Calculated properties

* Hg<sub>3</sub>BeSeTe<sub>3</sub> in Amm2, P = 1 GPa: B3PW91 strong optical absorption onset E<sub>onset</sub> at 10 μm⁻¹ 2.351 eV, reflectivity R(λ = 589 nm) 28.66 %, real part of the complex refractive index at 589 nm 3.256, k at 589 nm 0.377, real part of the complex refractive index at 193 nm 1.989, k at 193 nm 1.891
* Pb<sub>2</sub>BaTe<sub>3</sub> in P-3m1: GW (G0W0@HSE06) strong optical absorption onset E<sub>onset</sub> at 10 μm⁻¹ 2.497 eV, reflectivity R(λ = 589 nm) 37.18 %, real part of the complex refractive index at 589 nm 4.124, k at 589 nm 0.036, real part of the complex refractive index at 193 nm 0.835, k at 193 nm 1.351